Computed values

formula; space group; system; theory; remark; ⁹¹Zr isotropic hyperfine coupling constant [MHz]
HZO; Pc; C(O)–Sc(Hf) complex, polar orthorhombic phase, Hf and Zr in alternate (001) planes, charge +2, spin 1/2, on the O site with 1 Hf and 2 Zr at a mean 2.11 Å, about C1 symmetry, nucleus: Zr with 6 O at 2.02 to 2.35 Å and 1 C at 2.22 Å, 2.22 Å from the atom with the most spin; r²SCAN on HSE06 geometries; "the isotropic part is numerically unsure by about 3 MHz; the isotropic part lacks core polarization; in a test radical the isotropic part was over 25% off the all-electron value"; 1.16